First-principles data

PET-MAD-S 1.6 (machine-learned potential) gives monoclinic Cu2K2SeS [C2/m] a transverse elastic wave velocity in the polycrystal of 2.634 km s⁻¹ and a Debye characteristic temperature from elastic data of 305.8 K. PBEsol predicts that orthorhombic PtSrO3 [Imma] (biaxially strained by +2% in the (100) plane, cell otherwise fixed) has a minimum optical phonon frequency ω_min at the Γ point (imaginary modes negative) of 71.19 cm-1. PBEsol predicts that rhombohedral Sn2Mg [R32] (fixed MgIn2 cell) has an isotropically averaged Drude plasma energy of 7.931 eV, a free-carrier plasma energy in the ab plane of 8.492 eV, a directionally averaged resistivity–mean free path product of 8.805 10⁻¹⁶ Ω m² and a basal-plane ρλ of 8.179 10⁻¹⁶ Ω m². PBEsol gives monoclinic AuCsSe3 [C2/c] (under +2.4% shear between [001] and [010]) (remark: doubtful) a low-frequency dielectric constant of 12.1. r2SCAN gives InGaAlAs3 [Cm] an incompressibility of 68 GPa. r2SCAN gives GaAl3N2As2 [P3m1] (remark: without LO-TO splitting) a highest optical phonon frequency at Γ of 689 cm-1. PBEsol predicts that TaNb2Mo5 [I4/mmm] has an incompressibility of 246 GPa. MS2 gives NaLi2P [Fm-3m] a harmonic mean of the directional hole effective masses of 0.404 m₀.